Simulation summary

Mg4Ni (space group I4/m)
functional: r²SCAN
nearest neighbours (Mg–Ni): 2.65 Å

NaCeAu2P2 (space group P-3m1)
functional: r²SCAN
nearest neighbours (Au–P): 2.48 Å
nearest neighbours (Ce–P): 3.08 Å
nearest neighbours (Na–Au): 3.13 Å

RbK2CoH6 (space group Fm-3m)
functional: r²SCAN
nearest neighbours (Co–H): 1.55 Å
nearest neighbours (Rb–H): 2.60 Å
nearest neighbours (K–H): 2.98 Å

KBa2TeO6 (space group P21/c)
functional: r²SCAN
nearest neighbours (Te–O): 1.92 Å
nearest neighbours (K–O): 2.57 Å
nearest neighbours (Ba–O): 2.69 Å

Ag2AuZn8 (space group C2/m)
functional: r²SCAN
nearest neighbours (Zn–Zn): 2.47 Å
nearest neighbours (Au–Zn): 2.58 Å
nearest neighbours (Ag–Zn): 2.65 Å

AgGa2Br8 (space group C2/m)
functional: r2SCAN+rVV10
nearest neighbours (Ga–Br): 2.28 Å
nearest neighbours (Ag–Br): 2.63 Å

Ti2RhPt6 (space group C2/m)
functional: r²SCAN
nearest neighbours (Ti–Pt): 2.64 Å
nearest neighbours (Pt–Pt): 2.66 Å
nearest neighbours (Ti–Rh): 2.69 Å

CoGeAs (space group P2_1/c)
functional: r²SCAN
nearest neighbours (Co–As): 2.33 Å
nearest neighbours (Co–Ge): 2.39 Å

AcAl3(BO3)4 (space group R32)
functional: r²SCAN
nearest neighbours (B–O): 1.36 Å
nearest neighbours (Al–O): 1.84 Å
nearest neighbours (Ac–O): 2.47 Å

Ba3YRh2O9 (space group P-3m1)
functional: r²SCAN
nearest neighbours (Rh–O): 1.94 Å
nearest neighbours (Y–O): 2.20 Å
nearest neighbours (Ba–O): 2.86 Å

Sc2ZrN (space group Immm)
functional: r²SCAN
nearest neighbours (Sc–N): 2.24 Å
nearest neighbours (Zr–N): 2.24 Å

B2 YbRu
functional: r²SCAN
nearest neighbours (Yb–Ru): 2.88 Å

SrBi2S4 (space group Pnma)
functional: r2SCAN+rVV10
nearest neighbours (Bi–S): 2.73 Å
nearest neighbours (Sr–S): 3.05 Å

CaSnB2S6 (space group R-3)
functional: r²SCAN
nearest neighbours (B–S): 1.81 Å
nearest neighbours (Sn–S): 2.58 Å
nearest neighbours (Ca–S): 2.83 Å

AuNb8Se20 (space group C2/m)
functional: r2SCAN+rVV10
nearest neighbours (Se–Se): 2.36 Å
nearest neighbours (Au–Se): 2.47 Å
nearest neighbours (Nb–Se): 2.55 Å

Sr4IrIn (space group C2/c)
functional: r²SCAN
nearest neighbours (Sr–Ir): 3.03 Å
nearest neighbours (Sr–In): 3.49 Å

Sr3Ga2S6 (space group C2/c)
functional: r²SCAN
nearest neighbours (Ga–S): 2.23 Å
nearest neighbours (Sr–S): 2.97 Å

K5As3O10 (space group P212121)
functional: r²SCAN
nearest neighbours (As–O): 1.64 Å
nearest neighbours (K–O): 2.63 Å

KTlPuCl6 (space group Cc)
functional: r2SCAN+U
nearest neighbours (Pu–Cl): 2.60 Å
nearest neighbours (K–Cl): 3.19 Å
nearest neighbours (Tl–Cl): 3.22 Å

K5BaNbAs4 (space group Cc)
functional: r2SCAN+rVV10
nearest neighbours (Nb–As): 2.48 Å
nearest neighbours (Ba–As): 3.30 Å
nearest neighbours (K–As): 3.30 Å

AcAg4Cd2 (space group I4/mmm)
functional: r²SCAN
nearest neighbours (Ag–Ag): 2.79 Å
nearest neighbours (Cd–Cd): 2.83 Å
nearest neighbours (Ac–Ag): 3.20 Å

La2PtAl6Si4 (space group R-3m)
functional: r²SCAN
nearest neighbours (Al–Si): 2.51 Å
nearest neighbours (Pt–Al): 2.53 Å
nearest neighbours (La–Si): 3.07 Å

Ba3GaSn3 (space group C2/m)
functional: r²SCAN
nearest neighbours (Ga–Sn): 2.80 Å
nearest neighbours (Sn–Sn): 2.97 Å
nearest neighbours (Ba–Sn): 3.35 Å
nearest neighbours (Ba–Ga): 3.60 Å

CaRhPd2B (space group P4/mmm)
functional: r²SCAN
nearest neighbours (Rh–B): 2.07 Å
nearest neighbours (Pd–B): 2.13 Å
nearest neighbours (Ca–Pd): 2.97 Å